Relaxed structures from a DFT study of these cases:
- interstitial P in Co (P63/mmc); ferromagnetic
- a neutral Co vacancy in Co (P63/mmc); ferromagnetic
- P trapped at a vacancy in Co (P63/mmc); ferromagnetic
- P migration by the interstitial mechanism in Co (P63/mmc); ferromagnetic

They can include metastable forms, forms that only their symmetry keeps from distorting, and reference structures, such as a clean host or a free molecule. Many lattices were held, and may come from another functional. Learned potentials proposed many of the starting structures, and made any amorphous part.

A supercell (96 Co and 1 P atoms, net moment 155.4 μB), relaxed in RPBE:
97
Lattice="10.0648 0 0 -5.0324 8.7164 0 0 0 12.1992" pbc="T T T"
Co 2.505 1.457 0.998
Co 5.039 1.466 1.033
Co 7.597 1.454 0.992
Co 3.778 3.632 1.023
Co 6.296 3.628 1.022
Co -1.28 3.681 1.023
Co 1.29 3.689 1.017
Co -2.514 5.815 1.019
Co 0.001 5.824 1.022
Co 2.516 5.814 1.02
Co 5.036 5.804 1.01
Co -1.249 7.994 1.015
Co 1.251 7.993 1.016
Co -3.726 7.977 1.065
Co 3.723 7.953 1.077
Co 0.044 1.744 1.521
Co 3.776 0.744 3.039
Co 6.3 0.746 3.035
Co 3.774 5.093 3.045
Co 6.293 5.093 3.044
Co 0.001 7.284 3.049
Co 2.499 2.915 3.056
Co 5.032 2.922 3.057
Co 7.563 2.918 3.054
Co -1.27 5.132 3.063
Co 1.27 5.129 3.064
Co -2.51 7.269 3.055
Co 2.51 7.269 3.062
Co 5.035 7.261 3.059
Co 1.307 0.701 3.171
Co 8.775 0.714 3.159
Co -0.01 3.083 3.279
Co 0.002 1.47 5.127
Co 2.534 1.475 5.096
Co 5.034 1.463 5.061
Co 7.534 1.474 5.092
Co 3.783 3.639 5.074
Co 6.281 3.64 5.073
Co -1.295 3.658 5.14
Co 1.293 3.655 5.138
Co -2.521 5.815 5.091
Co 0 5.818 5.094
Co 2.521 5.814 5.092
Co 5.032 5.801 5.064
Co -3.77 7.977 5.108
Co -1.256 7.997 5.067
Co 1.255 7.998 5.065
Co 3.772 7.979 5.102
Co 1.269 0.719 7.1
Co 3.792 0.709 7.083
Co 6.272 0.708 7.081
Co 8.795 0.72 7.096
Co -0.001 2.906 7.144
Co 2.519 2.928 7.114
Co 5.032 2.905 7.106
Co 7.545 2.932 7.107
Co -1.25 5.088 7.139
Co 1.25 5.085 7.137
Co 3.774 5.088 7.107
Co 6.292 5.088 7.107
Co 5.034 7.244 7.069
Co -2.489 7.252 7.108
Co 0.001 7.258 7.122
Co 2.488 7.252 7.104
Co 2.588 1.502 9.019
Co 7.469 1.514 9.004
Co 3.78 7.901 9.041
Co -0.003 1.404 9.109
Co 5.03 1.453 9.124
Co 3.782 3.639 9.143
Co 6.279 3.642 9.142
Co 2.502 5.774 9.15
Co 5.033 5.784 9.146
Co -3.775 7.91 9.055
Co -1.26 7.991 9.148
Co 1.265 7.994 9.149
Co -1.248 3.598 9.174
Co 1.245 3.596 9.173
Co -2.504 5.777 9.151
Co 0 5.8 9.153
Co 8.418 0.603 10.842
Co 1.61 0.619 10.875
Co 5.029 7.239 11.127
Co 3.855 0.72 11.204
Co 6.192 0.72 11.213
Co 2.538 2.897 11.183
Co 5.031 2.912 11.18
Co 7.522 2.899 11.182
Co -1.24 5.015 11.187
Co 1.236 5.013 11.185
Co 3.774 5.067 11.182
Co 6.289 5.068 11.183
Co -2.471 7.171 11.183
Co -0.003 7.221 11.174
Co 2.463 7.16 11.183
Co -0.006 2.72 11.253
P -0.036 0.55 12.083

A supercell (96 Co and 1 P atoms, net moment 155.4 μB), relaxed in RPBE:
97
Lattice="10.0648 0 0 -5.0324 8.7164 0 0 0 12.1992" pbc="T T T"
Co -3.634 7.582 0.568
Co -0.128 1.604 0.85
Co 4.995 1.43 1.023
Co 7.508 1.441 1.022
Co -1.269 3.647 1.015
Co 1.254 3.631 1.018
Co 3.75 3.576 1.008
Co 6.276 3.6 1.011
Co -2.462 5.704 1.047
Co 4.989 5.718 1.02
Co 0.014 5.803 1.012
Co 2.514 5.797 1.019
Co -1.225 7.96 1.004
Co 1.264 7.98 1.018
Co 3.78 7.957 0.973
Co 2.407 1.339 1.081
P 0.583 0.008 2.029
Co 7.547 2.92 3.049
Co -0.041 2.996 3.049
Co 2.57 3.012 3.024
Co -0.035 7.287 3.046
Co 2.478 7.276 3.047
Co -2.622 7.378 2.989
Co 6.298 0.738 3.051
Co 3.809 0.757 3.065
Co 8.812 0.761 3.095
Co 5.047 2.915 3.057
Co -1.28 5.139 3.061
Co 1.244 5.117 3.057
Co 3.764 5.073 3.054
Co 6.287 5.086 3.051
Co 4.912 7.12 3.211
Co 1.402 1.127 3.506
Co 5.074 1.466 5.096
Co 7.541 1.465 5.082
Co 1.27 3.614 5.086
Co 6.302 3.641 5.086
Co -1.268 3.663 5.084
Co 3.794 3.653 5.107
Co 0.006 5.818 5.085
Co 2.518 5.812 5.084
Co 5.036 5.783 5.148
Co -2.523 5.851 5.06
Co -3.789 8.008 5.146
Co -1.265 8.004 5.069
Co 1.249 7.998 5.077
Co 3.744 8.004 5.12
Co -0.087 1.493 5.221
Co 2.668 1.502 5.288
Co 6.3 0.725 7.126
Co 0.008 2.937 7.137
Co 5.038 2.909 7.13
Co 7.553 2.907 7.115
Co -1.253 5.096 7.095
Co 1.258 5.088 7.111
Co 3.765 5.083 7.137
Co 6.303 5.082 7.101
Co -2.504 7.267 7.102
Co 0.01 7.256 7.098
Co 2.504 7.252 7.108
Co 5.025 7.26 7.127
Co 1.266 0.74 7.153
Co 3.816 0.71 7.159
Co 8.789 0.726 7.158
Co 2.515 2.938 7.165
Co -0.007 1.458 9.141
Co -1.269 3.635 9.13
Co -2.518 5.78 9.103
Co 0.005 5.808 9.138
Co 5.04 5.78 9.131
Co -3.767 7.977 9.116
Co -1.217 8.006 9.11
Co 1.267 7.992 9.141
Co 3.756 7.992 9.109
Co 2.527 1.45 9.167
Co 5.042 1.461 9.17
Co 7.535 1.466 9.159
Co 1.271 3.636 9.166
Co 3.779 3.621 9.172
Co 6.291 3.63 9.157
Co 2.52 5.81 9.152
Co -2.367 7.216 10.983
Co 4.944 7.224 11.047
Co 1.242 0.708 11.125
Co 8.774 0.712 11.145
Co 0.003 2.937 11.116
Co 3.766 0.714 11.199
Co 6.28 0.719 11.19
Co 2.508 2.866 11.208
Co 5.037 2.899 11.183
Co 7.55 2.905 11.183
Co -1.239 5.065 11.16
Co 1.269 5.077 11.181
Co 3.763 5.053 11.183
Co 6.301 5.103 11.182
Co 0.04 7.251 11.171
Co 2.507 7.253 11.185

A supercell (96 Co and 1 P atoms, net moment 155.2 μB), relaxed in RPBE:
97
Lattice="10.0648 0 0 -5.0324 8.7164 0 0 0 12.1992" pbc="T T T"
Co 2.471 1.443 1.015
Co 7.587 1.442 1.016
Co 5.029 1.462 1.048
Co -1.23 3.603 1.015
Co 1.225 3.602 1.015
Co 3.764 3.628 1.015
Co 6.298 3.628 1.014
Co -2.525 5.809 1.047
Co -0.002 5.817 1.027
Co 2.522 5.807 1.049
Co 5.03 5.822 1.014
Co -3.788 8.034 1.015
Co -1.256 7.988 1.026
Co 1.251 7.988 1.027
Co 3.782 8.032 1.015
P 0.012 1.453 1.827
Co 3.784 0.733 3.048
Co 6.281 0.733 3.048
Co -1.269 5.09 3.048
Co 1.267 5.091 3.048
Co -2.517 7.252 3.048
Co 2.516 7.254 3.048
Co 2.522 2.91 3.056
Co 5.032 2.913 3.053
Co 7.541 2.91 3.056
Co 3.779 5.082 3.053
Co 6.283 5.082 3.052
Co -0.001 7.264 3.053
Co 5.032 7.257 3.056
Co 1.365 0.665 3.236
Co 8.706 0.67 3.229
Co -0.002 3.026 3.232
Co 2.544 1.469 5.135
Co 5.032 1.456 5.079
Co 7.52 1.468 5.132
Co -1.286 3.649 5.133
Co 1.285 3.649 5.133
Co 3.784 3.639 5.072
Co 6.278 3.639 5.071
Co -2.52 5.81 5.079
Co -0.001 5.813 5.075
Co 2.518 5.81 5.079
Co 5.032 5.799 5.071
Co -3.774 7.957 5.135
Co -1.258 7.99 5.076
Co 1.256 7.99 5.075
Co 3.773 7.959 5.132
Co -0.001 1.453 5.157
Co 1.259 0.725 7.137
Co 3.79 0.708 7.111
Co 6.273 0.708 7.11
Co 8.803 0.725 7.136
Co -0.001 2.909 7.137
Co 2.535 2.917 7.086
Co 5.032 2.905 7.114
Co 7.527 2.918 7.085
Co -1.251 5.109 7.11
Co 1.248 5.109 7.11
Co 3.772 5.086 7.114
Co 6.291 5.086 7.114
Co 5.032 7.241 7.085
Co -2.492 7.26 7.111
Co -0.001 7.264 7.14
Co 2.49 7.26 7.11
Co 2.566 1.505 9.063
Co 5.03 1.459 9.142
Co 7.495 1.507 9.06
Co -1.331 3.651 9.062
Co 1.329 3.651 9.061
Co -2.522 5.809 9.142
Co 2.52 5.808 9.142
Co -3.795 7.921 9.064
Co 3.794 7.918 9.06
Co -0.003 1.454 9.2
Co 3.791 3.642 9.154
Co 6.272 3.642 9.155
Co -0.001 5.799 9.172
Co 5.032 5.792 9.155
Co -1.269 7.996 9.172
Co 1.268 7.997 9.172
Co 1.592 0.534 10.905
Co 8.456 0.524 10.899
Co 0.001 3.303 10.901
Co 3.841 0.745 11.221
Co 6.213 0.745 11.222
Co 2.488 2.891 11.187
Co 5.031 2.92 11.189
Co 7.577 2.888 11.187
Co -1.312 5.139 11.221
Co 1.308 5.139 11.222
Co 3.785 5.079 11.189
Co 6.278 5.078 11.189
Co -2.499 7.196 11.221
Co 2.493 7.191 11.222
Co -0.003 7.265 11.184
Co 5.03 7.297 11.187
Co -0.017 1.455 12.023

A supercell (95 Co and 1 P atoms, net moment 155 μB), relaxed in RPBE:
96
Lattice="10.0648 0 0 -5.0324 8.7164 0 0 0 12.1992" pbc="T T T"
P -0.001 1.451 1.015
Co 2.51 1.46 1.016
Co 5.032 1.454 1.016
Co 7.553 1.46 1.016
Co -1.262 3.624 1.016
Co 1.262 3.624 1.016
Co 3.776 3.633 1.016
Co 6.288 3.633 1.016
Co -2.518 5.81 1.016
Co 0 5.815 1.016
Co 2.517 5.81 1.016
Co 5.032 5.808 1.016
Co -3.784 7.991 1.017
Co -1.255 7.988 1.017
Co 1.255 7.988 1.016
Co 3.783 7.991 1.016
Co 3.775 0.726 3.046
Co 6.289 0.726 3.045
Co -1.259 5.086 3.046
Co 1.258 5.086 3.046
Co -2.515 7.263 3.045
Co 2.515 7.263 3.045
Co 1.251 0.73 3.053
Co 8.813 0.73 3.053
Co 0 2.898 3.053
Co 2.526 2.912 3.056
Co 5.032 2.905 3.052
Co 7.538 2.912 3.056
Co 3.774 5.085 3.052
Co 6.29 5.085 3.052
Co 0 7.264 3.05
Co 5.032 7.251 3.057
Co 2.514 1.448 5.075
Co 7.55 1.448 5.075
Co 0 1.453 5.088
Co 5.032 1.452 5.081
Co -1.254 3.633 5.075
Co 1.253 3.632 5.075
Co 3.773 3.631 5.087
Co 6.291 3.631 5.087
Co -2.516 5.811 5.082
Co 0 5.812 5.082
Co 2.515 5.811 5.081
Co 5.032 5.812 5.087
Co -3.772 7.994 5.075
Co -1.258 7.989 5.082
Co 1.257 7.99 5.081
Co 3.771 7.994 5.075
Co 1.258 0.726 7.116
Co 3.773 0.727 7.116
Co 6.291 0.727 7.116
Co 8.806 0.726 7.116
Co 0 2.906 7.116
Co 2.514 2.904 7.116
Co 5.032 2.904 7.116
Co 7.551 2.904 7.116
Co -1.259 5.083 7.116
Co 1.258 5.083 7.116
Co 3.772 5.086 7.116
Co 6.292 5.086 7.116
Co -2.518 7.264 7.116
Co 0 7.264 7.116
Co 2.517 7.264 7.116
Co 5.032 7.266 7.116
Co 0 1.453 9.143
Co 3.773 3.631 9.145
Co 6.291 3.631 9.145
Co 5.032 5.812 9.144
Co 2.514 1.448 9.157
Co 7.55 1.448 9.156
Co 5.032 1.452 9.15
Co -1.253 3.632 9.157
Co 1.253 3.632 9.157
Co -2.516 5.811 9.15
Co 0 5.812 9.15
Co 2.515 5.811 9.15
Co -3.772 7.994 9.157
Co -1.258 7.989 9.15
Co 1.257 7.989 9.15
Co 3.771 7.994 9.157
Co 1.251 0.73 11.179
Co 3.775 0.726 11.186
Co 6.289 0.726 11.186
Co 8.813 0.73 11.178
Co 0 2.898 11.179
Co 2.526 2.911 11.175
Co 5.032 2.905 11.18
Co 7.538 2.912 11.175
Co -1.259 5.086 11.186
Co 1.258 5.086 11.186
Co 3.774 5.084 11.18
Co 6.29 5.084 11.18
Co -2.515 7.263 11.186
Co 0 7.264 11.182
Co 2.515 7.263 11.186
Co 5.032 7.251 11.175
